DFT results

DFT-r2SCAN run on HfTi4Rh [#12] finished: C44 = 63.5 GPa, C55 = 65.2 GPa, C66 = 70.7 GPa, C15 = 8.9 GPa, C25 = -8.1 GPa, C35 = -10.2 GPa
r2SCAN+rVV10 run on La6AsP2Te3 [#12] finished: C46 = -10.9 GPa
DFT-r2SCAN run on Sr4Pd4O11 [#1] finished: C11 = 170 GPa, C12 = 114 GPa, C13 = 84.9 GPa, C22 = 183 GPa, C23 = 113 GPa, C33 = 261 GPa
r2SCAN+rVV10 run on Ba3Nb2S7 [#139] finished: C11 = 154 GPa, C12 = 44.2 GPa, C13 = 40.3 GPa, C33 = 135 GPa, C44 = 27.6 GPa, C66 = 36.5 GPa
DFT-r2SCAN run on Ca2Ti3O8 [#12] finished: C11 = 211 GPa, C12 = 65.3 GPa, C13 = 94.1 GPa, C22 = 254 GPa, C23 = 127 GPa, C33 = 248 GPa
r2SCAN+U run on MnSO4 [#31] finished: C11 = 154 GPa, C12 = 55.4 GPa, C13 = 60.1 GPa, C22 = 109 GPa, C23 = 35.0 GPa, C33 = 114 GPa
DFT-r2SCAN run on LaRu2GeAs [#107] finished: C11 = 249 GPa, C12 = 104 GPa, C13 = 77.5 GPa, C33 = 162 GPa, C44 = 73.2 GPa, C66 = 104 GPa
DFT-r2SCAN run on MgPd4Ga3 [#166] finished: C11 = 213 GPa, C12 = 119 GPa, C13 = 96.5 GPa, C33 = 215 GPa, C44 = 31.5 GPa, C14 = -13.0 GPa
r2SCAN+U run on BaInMoF6 [#147] finished: C15 = -0.3 GPa
DFT-r2SCAN run on Y2RhB10 [Pbam] finished: C11 = 350 GPa, C12 = 183 GPa, C13 = 59.2 GPa, C22 = 353 GPa, C23 = 53.9 GPa, C33 = 461 GPa
r2SCAN+U run on K2CeMnO4 [P2/m] finished: C11 = 143 GPa, C12 = 71.0 GPa, C13 = 40.9 GPa, C22 = 161 GPa, C23 = 43.2 GPa, C33 = 147 GPa
DFT-r2SCAN run on LaCrO4(OH) [P21/c] finished: C44 = 22.0 GPa, C55 = 45.4 GPa, C66 = 25.5 GPa, C15 = -5.5 GPa, C25 = 3.5 GPa, C35 = -4.0 GPa
r2SCAN+U run on Cu2Mn(PO4)2 [P1] finished: C45 = -7.5 GPa, C46 = 3.3 GPa, C56 = -10.1 GPa
DFT-r2SCAN run on ScPtCu2 [#59] finished: C11 = 244 GPa, C12 = 119 GPa, C13 = 98.0 GPa, C22 = 213 GPa, C23 = 110 GPa, C33 = 184 GPa
r2SCAN+U run on NaNi(SO4)F·2H2O [#11] finished: C46 = -9.5 GPa
DFT-r2SCAN run on Cr2Se3 [#12] finished: C44 = 43.8 GPa, C55 = 39.5 GPa, C66 = 41.1 GPa, C15 = 11.2 GPa, C25 = -4.6 GPa, C35 = -5.8 GPa
DFT-r2SCAN run on SrTi2F10 [#15] finished: C46 = -5.2 GPa
DFT-r2SCAN run on Cr3C2 [Pnma] finished: C11 = 343 GPa, C12 = 144 GPa, C13 = 145 GPa, C22 = 554 GPa, C23 = 120 GPa, C33 = 411 GPa
DFT-r2SCAN run on GaSnIrS2 [#8] finished: C44 = 58.7 GPa, C55 = 84.6 GPa, C66 = 49.2 GPa, C15 = 18.5 GPa, C25 = -29.3 GPa, C35 = 21.3 GPa
DFT-r2SCAN run on Ca3Zn2Si2 [#12] finished: C44 = 40.0 GPa, C55 = 32.1 GPa, C66 = 36.8 GPa, C15 = 16.7 GPa, C25 = -5.2 GPa, C35 = 21.7 GPa
DFT-r2SCAN run on La2Pd3CuGa4 [#115] finished: C11 = 152 GPa, C12 = 67.5 GPa, C13 = 92.7 GPa, C33 = 129 GPa, C44 = 15.9 GPa, C66 = 0.4 GPa
r2SCAN+rVV10 run on C10H6CuN6O8 [#2] finished: C11 = 25.1 GPa, C12 = 14.6 GPa, C13 = 14.5 GPa, C22 = 56.0 GPa, C23 = 10.8 GPa, C33 = 45.5 GPa
r2SCAN+rVV10 run on CrPSe2S2 [C2/m] finished: C46 = 1.0 GPa
DFT-r2SCAN run on ZrSb4O12 [#139] finished: C11 = 331 GPa, C12 = 99.8 GPa, C13 = 47.1 GPa, C33 = 419 GPa, C44 = 85.7 GPa, C66 = 88.1 GPa